[phonons at Γ and the response to a field (r2SCAN)] LaCN2Br [P21/m]: εs (AMSET input) = 14.2, effective polar optical phonon energy = 35 meV